Computed values

Task: estimate the r2SCAN+rVV10//rev-vdW-DF2 result for the reaction Ru(CH3NC(CH3)NCH2)(Me-amd)* → Ru(Me-amd)* + CH3NC(CH3)NCH2* on Al/Ru-terminated RuAl(110) (Me-amd: N,N'-dimethylacetamidinate) (remark: the same calculation in rev-vdW-DF2 missed its lab check; the barrier may be too low, as DFT didn't follow the whole path; the barrier may be far too high, as the path may not begin at the reactant's lowest pose; the slab's lower magnetic state isn't used).
Answer: activation barrier from the adsorbed reactant 1.77 eV

Task: estimate the RPBE//rev-vdW-DF2 result for C–SiCl2 bond scission in cyclo[C(CH2CH3)(SiCl2)CHCHCHCH]* giving (EtCp)* + SiCl2* on Ni/Si-terminated NiSi(010) (lattice axes b < a < c) (remark: may include a sideways shift of the top layer, which this method favours).
Answer: activation barrier from the adsorbed reactant 1.06 eV

Q: What does RPBE//rev-vdW-DF2 give for the reaction AlH3(N(CH3)3)* → AlH3* + N(CH3)3* on Rh(111) precovered with 9.9 F per nm² (1.01 nm² cell) (remark: an adsorbed state may be short-lived; it may split as it lands)?
A: The activation barrier from the adsorbed reactant is 2.13 eV.

Q: What does r2SCAN+rVV10//rev-vdW-DF2 give for the reaction Ru(acac)2(CO)2* → Ru(CH3C(O)CHC(CH2)O)(acac)(CO)2* + H* on Ru(10-15) precovered with 1.2 acac per nm² (1.69 nm² cell, acac: acetylacetonate) (remark: the same calculation in rev-vdW-DF2 missed its lab check on clean surfaces' barriers)?
A: The activation barrier from the adsorbed reactant is 0.18 eV.

Q: What does optB88-vdW//rev-vdW-DF2 give for Ir(CH2CHCH2)3(ads) → Ir(CH2CHCH2)2(CH2CCH2)(ads) + H(ads) on Ir(111) at a CH2CHCH2 precoverage of 3.1 nm⁻² (1.61 nm² cell) (remark: the same calculation in rev-vdW-DF2 missed its lab check on clean surfaces' barriers)?
A: The activation barrier from the adsorbed reactant is 0.73 eV.

Task: estimate the optB88-vdW//rev-vdW-DF2 result for the reaction MoH2Cp2* → MoH2(cyclo[CCHCHCHCH])(Cp)* + H* on Si-terminated tetragonal MoSi2(112) precovered with 6.1 Cl per nm² (1.65 nm² cell) (remark: the same calculation in rev-vdW-DF2 missed its lab check on clean surfaces' barriers; the surface itself rearranges; includes a transfer of charge that depends on the cell, and is probably overstated; the layer rearranges into a higher form than its reference, and a lower one may exist; the search may have missed a lower arrangement of the layer; may include a further rebuilding of the surface).
Answer: activation barrier from the adsorbed reactant 1.95 eV

Task: estimate the r2SCAN+rVV10//rev-vdW-DF2 result for the reaction Mo(CH2CHCH2)Cp(CO)2* → Mo(CH2CHCH2)Cp(CO)* + CO* on Mo(110) precovered with 4.6 O per nm² (1.75 nm² cell) (remark: the same calculation in rev-vdW-DF2 missed its lab check on clean surfaces' barriers).
Answer: activation barrier from the adsorbed reactant 0.46 eV

Q: What does optB88-vdW//rev-vdW-DF2 give for the reaction AlH3(N(CH3)3)* → AlH3* + N(CH3)3* on Al-terminated θ-CuAl2(001) precovered with 1.1 iPr-amd per nm² (1.83 nm² cell, iPr-amd: N,N'-diisopropylacetamidinate) (remark: the same calculation in rev-vdW-DF2 missed its lab check on clean surfaces' barriers)?
A: The activation barrier from the adsorbed reactant is 0.67 eV and the energy of the transition state relative to the gas-phase reactant is -0.79 eV.